When LiHgI3 in C2/m is calculated with DFT-r2SCAN, the hole mass (harmonic mean over directions) is 0.569 m_e and the highest zone-centre vibration of the computed cell is 194.0 cm⁻¹. We ran HISS on ordered GaSb0.75P0.25 in #215 (under uniaxial strain of -1.5% in the [111] direction) and found that its computed band gap is 0.71 eV. We ran rVV10 on LiH4WNS4 in #82 (remark: without LO-TO splitting) and found that its highest zone-center phonon is 3247 cm-1. When HfTiVSi6 in #8 is calculated with N12, the density of states within about 0.2 eV of the Fermi level is 0.536 states/eV per atom. We ran MACE-MPA-0 (machine-learned potential) on Hf3NbCN3 in #123 and found that its shear modulus (Hill average) is 145.1 GPa, its Young's modulus (Hill average) is 373.0 GPa, its elastic constant C11 is 504.9 GPa, its elastic constant C12 is 232.1 GPa, its elastic constant C13 is 157.9 GPa and its elastic constant C33 is 509.9 GPa. When Mg2SiSe4 in #227 (external pressure of 1.5 GPa) is calculated with DFT-PBEsol, the lowest optical phonon at the zone centre (negative if imaginary) is 63.58 cm⁻¹. We ran PBEsol+D3 on ordered InSbTe2.5Se0.5 in #6 (remark: doubtful: it includes the strain energy of another functional's geometry) and found that its energy of mixing from InSbTe3 and InSbSe3 in the R3m structure is 0.265 meV/atom. When ordered Cd0.25Hg0.25Zn0.5S in #160 (under uniaxial strain of -1.5% in the [11-20] direction) is calculated with DFT-PBEsol (remark: without LO-TO splitting), the highest zone-center phonon is 333 cm-1. When B2 RuAl in Pm-3m is calculated with DFT (LDA), the density of states within about 0.2 eV of the Fermi level is 0.757 states/eV per atom and the mean Fermi velocity is 5.803 10⁵ m/s. We ran DFT-HSE06 on Pt7Ni2 in #162 (external pressure of 5 GPa) and found that its magnetic moment is 0.50 μB/atom. When Hf2SiO in #194 is calculated with DFT-r2SCAN, the density is 11.49 g/cm³, the mean distance to the nearest neighbour is 2.423 Å, the lattice constant a is 3.029 Å, the lattice constant c is 14.60 Å and the mean distance from the O site to its 6 nearest neighbours is 2.310 Å. We ran r²SCAN+D3(BJ)-ATM on TaZr2MoP4 in Pmm2 (on the lattice of TaNb2MoP4) and found that its computed band gap is 0.00 eV. We ran DFT (LDA) on Nb4B2SnSe in #187 and found that its density of states within about 0.2 eV of the Fermi level is 0.390 states/eV per atom. We ran BEEF-vdW on W2Nb2CN3 in Amm2 and found that its density of states within about 0.2 eV of the Fermi level is 0.283 states/eV per atom. When ordered Ta0.5Nb0.5W in #12 is calculated with SevenNet-l3i5 (machine-learned potential) (remark: without LO-TO splitting), the highest zone-center phonon is 220 cm-1. When KPtF6 (potassium hexafluoroplatinate(V)) in #148 is calculated with HSE12, the computed band gap is 0.00 eV. When YScIrZn in F-43m is calculated with LAK, the density of states within about 0.2 eV of the Fermi level is 0.533 states/eV per atom and the mean Fermi velocity is 5.812 10⁵ m/s. We ran DFT-PBEsol on Hf2Al in #140 (using the Hf2Si cell parameters) and found that its computed band gap is 0.00 eV. When IrAl in P3m1 is calculated with WC, the density of states within about 0.2 eV of the Fermi level is 0.634 states/eV per atom. When ordered InP0.5Sb0.5 in #12 is calculated with DFT-PBEsol, the mean distance from the In site to its 3 nearest neighbours is 2.727 Å. When YGa4ScN6 in P3m1 is calculated with DFT-PBEsol, the lowest optical phonon at the zone centre (negative if imaginary) is 32.65 cm⁻¹, the mean electronic relative permittivity is 6.567, the long-wavelength refractive index (mean over directions) is 2.562 and the birefringence (extraordinary less ordinary index) is -0.070. We ran GW (G₀W₀@r²SCAN) on ordered Zn0.75Cd0.25AlAsO in #1 and found that its computed band gap is 1.48 eV. We ran DFT-HSE06 on ordered Sc0.5In0.5N in #38 and found that its computed band gap is 1.84 eV. We ran MACE-MPA-0 (machine-learned potential) on Ag2ZnGeTe4 in #82 (sheared by +1.2% between the [100] and [001] axes) and found that its energy relative to the unstrained cell is 0.255 meV/atom and its shear stress is 0.214 GPa.